First-principles data

DFT-PBEsol run on C3Si2Sn7 (space group P3m1, trigonal), at 4 GPa finished: average DOS within approximately ±0.4 eV of the Fermi level = 0.388 states/eV per atom